Simulation summary

formula & system & theory & remark & activation energy from the adsorbed state [eV] \\
\hline
α-cristobalite SiO$_2$(101) at a single-silanol coverage of 4.9 groups/nm² & etch step (*O)3Si(NH2) + HCl(g) → (*O)3SiCl + NH3(g) (HCl replacing NH2), 1.63 nm² surface cell & r2SCAN+rVV10 & this method missed its lab check on barriers; a higher saddle may lie on the way; the saddle covers only a later part of the step & 0.77 \\